Compound, System, Theory, v = 0 → 1 transition wavenumber in this mode's one-dimensional anharmonic potential [cm-1], First overtone ν02 (anharmonic) [cm-1], Anharmonically corrected fundamental band position after exchange of both H for D [cm-1], Frequency ratio r = ω_H/ωD including anharmonicity, Relative anharmonic shift from the harmonic wavenumber [%]
theta-alumina, "H(i)–H(i), charge 0, Cs symmetry, local vibrational mode: the highest of 5, mainly a stretch of H-H", r²SCAN, 4208, 8214, 3020, 1.393, -4.6